We ran SevenNet-l3i5 (machine-learned potential) on LaPdNiGe₂ (space group P4/nmm) and found that its single-crystal elastic constant C44 is 39.65 GPa, its Voigt-Reuss-Hill Poisson ratio ν_VRH is 0.372, its longitudinal wave velocity of the polycrystalline aggregate is 4.375 km s⁻¹, its speed of sound (shear waves, polycrystal) is 1.972 km s⁻¹ and its Debye temperature from elastic constants is 250.5 K.